DFT results

free-standing (011) slab of polar orthorhombic (Pca21) ZrO2 with 8 cation layers, c as the polar axis, biaxial strain of +3%, OH⁻/H⁺ adsorbed on the positive/negative polar surfaces, 1 each per 40 Å² | one-shot HSE06 on r²SCAN+rVV10 orbitals and geometries (remark: this method missed its lab check; sensitive to the arrangement of H; the k-mesh can miss a band edge) | bulk-based ionization potential (IP) of the positive polar face 8.14 eV | bulk-referenced ionization potential of the negatively polarized surface 6.46 eV
a free-standing (001) film of 6 cation layers cut from polar orthorhombic (Pca21) HfO2, polar axis c, at +1.5% biaxial strain, bare, faces named by its polarization as cut | r²SCAN+rVV10 (remark: not checked against measurements; the film left that phase as it relaxed, and what it became depends on the search; the k-mesh can miss a band edge) | ionization energy at the positive polar face 7.29 eV | ionisation energy I of the surface with negative bound charge 7.29 eV | depth of the conduction band minimum below the vacuum level of the positive polar face 3.09 eV | P− surface electron affinity 3.09 eV | computed energy band gap (counting any surface states) 4.19 eV
free-standing (111) slab of polar orthorhombic (Pca21) Hf0.5Zr0.5O2 with 5 cation layers, c as the polar axis, Hf and Zr alternating plane by plane, 4 O removed from each face of the 45 Å² slab cell with 2 F added for each one | r²SCAN+rVV10 (remark: not checked against measurements; the k-mesh can miss a band edge) | ionization energy at the positive polar face 8.70 eV | ionisation energy I of the surface with negative bound charge 9.39 eV | depth of the conduction band minimum below the vacuum level of the positive polar face 4.56 eV | P− surface electron affinity 5.24 eV | computed energy band gap (counting any surface states) 4.15 eV